Calculated properties

At the ωB97M-V//r2SCAN+rVV10 level, the reaction O-H* + Ti(OiPr)4 → O-Ti(OiPr)3* + iPrOH (first ligand exchange) on Ge(100)-(2×1):OH,H with one OH and one H per dimer and the OH groups aligned along one side of the row (1.28 nm² slab cell) (remark: r2SCAN+rVV10 missed its lab check on barriers; crowded by its periodic images) shows an activation energy from the adsorbed state of 0.42 eV, a transition-state energy relative to the separated reactants of -0.93 eV and an energy barrier of the reverse surface reaction, from adsorbed products of 0.52 eV.